Calculated properties

## MnSe in Pmm2, Cr substituting for Mn (7-fold site), 1 in 12
HISS results
theoretical widest gap near the Fermi level: 2.398 eV
theoretical gap between filled and empty levels: 2.398 eV
net spin moment of the cell: 1 μB
largest spin moment on one atom: 4.568 μB
observed: undoped MnSe (NaCl type, Fm-3m): band gap 2.5 eV

## Zr3Ge2SiN8 in Imm2, #44, neutral V_{Ge}, 28-atom cell
GW (G₀W₀@r²SCAN) results
remark: doubtful: the cell, or its vacuum, may be too small for this result
theoretical widest gap near the Fermi level: 2.156 eV
theoretical gap between filled and empty levels: 2.156 eV

## Co3Si7 in Im-3m, #229
hybrid DFT (HSE06) results
theoretical widest gap near the Fermi level: 0.455 eV
theoretical gap between filled and empty levels: 0.455 eV

## CsKPdH4 in I-4m2, #119
PBEsol0 results
theoretical widest gap near the Fermi level: 4.351 eV
theoretical gap between filled and empty levels: 4.351 eV

## epsilon-molybdic anhydride, Cd_{Mo}, 1 in 8
hybrid DFT (HSE06) results
remark: doubtful
theoretical widest gap near the Fermi level: 1.926 eV
observed: undoped MoO3 (α, orthorhombic): band gap 3.0 eV (bulk, approximate value)

## Pb2Sn2S3Te in P-1, #2, neutral V_{S} (next to 2 Pb and 4 Sn), 32-atom cell
BEEF-vdW results
theoretical widest gap near the Fermi level: 0.394 eV
theoretical gap between filled and empty levels: 0.000 eV

## Ag2HgSnS2Te2 in Fmm2, #42, Au_{Ag}, 1 in 8
r²SCAN0 results
remark: doubtful: the cells may differ in a second way, such as a distortion that only some of them made, so their differences needn't come from the stated change
theoretical widest gap near the Fermi level: 1.647 eV
theoretical gap between filled and empty levels: 1.647 eV

## Sc3InAl4N8 in Cm, #8, Sn_{Al} (site 4 of 4), 1 in 8
optB88-vdW results
theoretical widest gap near the Fermi level: 1.380 eV
theoretical gap between filled and empty levels: 0.000 eV